CaAg2S2 (space group P-3m1), Hg substituting for Ag, 1 in 18 by DFT-r2SCAN → cell parameter a 4.172 angstrom, length of lattice vector c 6.945 angstrom, average nearest-neighbor distance at the 7-coordinate dopant site 2.849 angstrom, lattice volume change on a per-atom basis 1.031 %
orthorhombic SrMg$_2$O$_3$ (space group Immm) by DFT-r2SCAN → bulk modulus K 125 GPa
cubic Rh$_7$Ga (space group Fm-3m), tin incorporated on the gallium sublattice, 1 in 4 by SOGGA11 → density of states within about 0.4 eV of the Fermi energy 1.114 states/eV per atom
hexagonal Mg$_2$Sc$_3$Pd$_3$ (space group P6$_3$/mcm) by SCAN+rVV10 → density of states within about 0.4 eV of the Fermi energy 0.719 states/eV per atom
monoclinic BaSrSiO$_4$ (space group P2$_1$/m), neutral barium monovacancy, 28-atom cell by r2SCAN+D4 → total spin moment m$_s$ of the cell 2 Bohr magnetons, maximum atom-resolved spin moment 0.453 Bohr magnetons
scheelite-type YVO4 (space group I41/a), Ge substituting for V, 1 in 4 by PBEsol+U → total spin moment m$_s$ of the cell 1 Bohr magnetons, maximum atom-resolved spin moment 0.144 Bohr magnetons
rhombohedral Ta$_3$TiV$_6$Cu$_2$ (space group R3m) by SG4 → density of states within about 0.4 eV of the Fermi energy 1.173 states/eV per atom
monoclinic In$_3$Al$_4$As$_5$Sb$_2$ (space group Cm), cadmium incorporated on the indium sublattice (site 2 of 3), 1 in 9 by DFT-r2SCAN → cell parameter a 7.336 angstrom, unit-cell parameter b 4.235 angstrom, length of lattice vector c 24.47 angstrom, average nearest-neighbor distance at the 4-coordinate dopant site 2.626 angstrom, lattice volume change on a per-atom basis -0.191 %